* N_O near the a-Al2O3/a-InGa3Zn2O8 interface, at a depth of 2.5 Å in amorphous InGa3Zn2O8 from interface 1: HSE06 (remark: one site in one model; the glass itself may hold the carrier; includes a wider rearrangement of the stack; an unsure charge correction; this method missed its lab check) (+5/-1) charge transition level above the VBM of amorphous InGa3Zn2O8 2.22 eV